DFT results

PET-MAD, harmonic, on a structure that the potential relaxed and DFT didn't predicts that MgHfAl (Cmcm, no. 63) has a frequency of the softest zone-centre optic mode with a machine-learning interatomic potential (negative when imaginary) of 7 cm⁻¹, a highest Γ-point phonon frequency without LO-TO splitting (machine-learning potential) of 402 cm⁻¹, a minimum phonon frequency over cell-doubling q-points with a machine-learned interatomic potential (negative values denote imaginary frequencies) of 2 cm⁻¹, a wavenumber of the largest imaginary mode from a machine-learned force field (written as negative, 0 if absent) of 0 cm⁻¹, a highest phonon frequency from a machine-learned interatomic potential of 402 cm⁻¹ and a first moment of the normalised phonon DOS from a machine-learned potential of 191 cm⁻¹. r²SCAN gives CaPd₄Ga₃ (P6₃/mmc, no. 194) a net spin moment of 0.00 Bohr magnetons per atom. r²SCAN predicts that ZrNbMoN₂ (P4/nmm, no. 129) has a ρ of 8.31 g/cc, an atomisation energy per atom of 6.74 eV atom⁻¹ and a DOS(EF) of 0.377 per eV per atom. r²SCAN gives a (130)-oriented Fe₃CrO₈ surface (Cmmm, no. 65) a surface formation energy of 0.73 J/m². r²SCAN predicts that LiTi₃CN₃ (Pm3̄m, no. 221) has a shear modulus of elasticity of 199 GPa and an E of 475 GPa. r2SCAN+rVV10 gives a (211)-oriented strontium iodide surface (Pbca, no. 61) an ionization energy of 6.37 eV. r²SCAN predicts that SrNi₄ZnP₃ (Cmcm, no. 63) has a ρ of 6.29 g/cc, an energy relative to competing phases of 95 meV atom⁻¹, an atomisation energy per atom of 4.20 eV atom⁻¹ and a DOS(EF) of 0.57 per eV per atom. r²SCAN predicts that BiGaO3 (R3c) has a calculated direct gap Eg^dir of 3.80 eV. r2SCAN+rVV10 gives CoBTe₃ (C2/m, no. 12) a ρ of 7.21 g/cc, an energy relative to competing phases of 227 meV atom⁻¹, an atomisation energy per atom of 3.65 eV atom⁻¹ and a DOS(EF) of 0.32 per eV per atom. r²SCAN gives the (101) surface of Li2VN2 (P42/nmc) a work function φ of 1.81 eV. r²SCAN predicts that Ca₃SbP (R3c, no. 161) has a shear modulus of elasticity of 18 GPa and an E of 47 GPa. r2SCAN+rVV10 gives Ni₃Bi₂S₂ (P1, no. 1) a formation energy from the elements of -0.16 eV atom⁻¹.